Calculated properties

LaYCo (Immm), [100] axis strained uniaxially by +0.8%; r²SCAN; lowest optical phonon at the zone centre (negative if imaginary): 53.62 cm⁻¹
SnGeSi4 (P3m1); GGA-PBEsol; lowest optical phonon at the zone centre (negative if imaginary): 38.76 cm⁻¹